Calculated properties

[r2SCAN meta-GGA] TiTa2Mo6 (No. 162): width of the photon-energy range with hyperbolic dispersion = 0.00 eV, interband ε2 averaged over 800–2500 nm = 45
[r2SCAN meta-GGA] La3Zn9Ga2 (No. 71): width of the photon-energy range with hyperbolic dispersion = 0.00 eV, interband ε2 averaged over 800–2500 nm = 50
[r2SCAN meta-GGA] Sc4AuZn3 (No. 123): width of the photon-energy range with hyperbolic dispersion = 0.00 eV, interband ε2 averaged over 800–2500 nm = 28
[r2SCAN meta-GGA] Y8GeAs3Se4 (No. 166): width of the photon-energy range with hyperbolic dispersion = 0.00 eV, interband ε2 averaged over 800–2500 nm = 0.82